Simulation summary

According to DFT (r2SCAN), magnesium substituting for aluminum (Mg_Al) in B3 aluminium arsenide has a nearest-neighbor Mg-As distance (charge state 0) of 2.49 Å and an off-center distance of the Mg dopant, charge state 0 of 0.06 Å.
At the r2SCAN + transition-state theory with r2SCAN vibrations level, ZrSi in Cmcm (stoichiometric crystal) (remark: this method missed its lab check on diffusion in compounds; a lower path may exist) shows an Ea of the net-transport (non-tracer) diffusivity of Zr along b at 300 °C of 6.78 eV, a log10 D_Zr (cm²/s) at 100 °C, ∥ b, net transport, not tracer of -90.4, a log10 D_Zr (cm²/s) at 300 °C, ∥ b, net transport, not tracer of -58.5, a log10 D_Zr (cm²/s) at 400 °C, ∥ b, net transport, not tracer of -49.6, a pre-exponential factor of the net-transport (non-tracer) diffusion coefficient of Zr along the b axis of 10 cm²/s and an activation volume for net-transport (non-tracer) diffusion of Zr along the b axis of 2.04 atomic volumes.
According to r2SCAN+SOC + Boltzmann transport, L11 PtCu in R3̄m, no. 166 (remark: the same calculation in r2SCAN missed its lab check) has an a-axis phonon-limited resistivity at 295 K of 3.52 μΩ-cm, a phonon-limited electrical resistivity along c at 295 K of 6.34 μΩ-cm and a ρph,avg at 295 K (average over directions) of 4.14 μΩ-cm.
According to HSE06 (partly with r2SCAN force constants) + T-matrix and Boltzmann transport, Sb on Ga's site in wurtzite GaN in P63mc (charge +2, no free-carrier scattering, 1e20 defects/cm³, 300 K, relaxation-time approximation) (remark: the same calculation in r2SCAN missed its lab check on dopants that give free carriers; the defect's scattering is probably a little low) has a 50% accumulation frequency of the lattice thermal conductivity of 2.3 THz and a phonon mean free path at 50% cumulative thermal conductivity of 780 nm.